IrNi7 in Fm-3m was studied in DFT-PBEsol, where its DOS within ~0.2 eV of EF equals 1.771 states/eV per atom, its spin polarization ratio near the Fermi energy equals -49.33 % and its highest spin moment of any atom equals 0.834 μ_B.
Pd3FeB4 in Pmm2 (spiral order, spins rotating in 120° steps) was studied in DFT (LDA), where its magnetic moment equals 0.00 μB per atom.
Within DFT-HSE06, AgCu3 in I4/mmm is found to have a mean atomic volume of 13.5 Å³/atom.
3R-TaS2 (-0.5% axial strain in the [1-100] direction) was studied in vdW-DF-C09, where its DOS within ~0.2 eV of EF equals 0.779 states/eV per atom and its mean carrier speed at the Fermi energy equals 2.619 10⁵ m/s.
Within BEEF-vdW, Cd2GeO4 in I4/mmm is found to have a ΔHf of -1.16 eV atom⁻¹.
Ga3Cu2NiZrSc2 in Ima2 was studied in DFT-r2SCAN, where its mean atomic volume equals 15.9 Å³/atom.
Ag2CdPbSSe3 in Amm2 was studied in MACE-MPA-0 (machine-learned potential), where its Hill-averaged shear modulus GH equals 7.08 GPa, its E_VRH equals 20.07 GPa, its Hill-averaged Poisson ratio equals 0.418, its polycrystalline longitudinal elastic wave velocity vl equals 2.939 km/s, its aggregate shear-wave velocity VS equals 1.105 km/s and its elastic Debye temperature θD equals 121.8 K.
Within DFT-PBEsol, ordered HgSnAs0.5Sb1.5 in Cm is found to have a mean atomic volume of 33.0 Å³/atom.
Pd3Ir in Pm-3m was studied in rMS-RPBEl (remark: doubtful), where its mean carrier speed at the Fermi energy equals 3.414 10⁵ m/s.
Cu4CaAs2 in P42/mnm was studied in DFT-PBEsol, where its theoretical band gap equals 0.00 eV.
Fe4ZnGaN2 in P-6m2 was studied in PET-OMat-S (machine-learned potential) (remark: doubtful: it relaxed to a cell whose proportions differ from the given one's by over 8%), where its wavenumber of the lowest-lying optical phonon at the Brillouin zone centre (negative if imaginary) equals 74.30 cm-1.
Within optB86b-vdW, Sc5Ir4Pd in P4/mmm (remark: doubtful: it includes the strain energy of another functional's geometry) is found to have a ΔHf of -1.05 eV atom⁻¹.
D022 TaAl3 in I4/mmm was studied in DFT-PBEsol, where its bulk modulus K equals 139 GPa.
ordered In0.5Ga0.5B2As3 in Cm (-3% [001] uniaxial strain, lateral dimensions fixed) was studied in PET-OMat-S (machine-learned potential), where its elastic strain energy equals 9.691 meV per atom and its uniaxial stress σ (positive in tension) equals -6.077 GPa.
Cu2AgFe in I-4m2 was studied in DFT (LDA), where its bulk modulus K equals 173 GPa.
Al5NiRh4 in P4/mmm was studied in DFT-r2SCAN, where its mass density equals 7.774 g/cc, its avg. NN distance rNN equals 2.553 Å, its cell parameter a equals 2.970 Å, its unit cell dimension c equals 14.66 Å and its average nearest-neighbor distance at the 8-coordinate Rh site equals 2.577 Å.